* MgZrO3 in I4/mcm: PBE ΔHf -2.74 eV/atom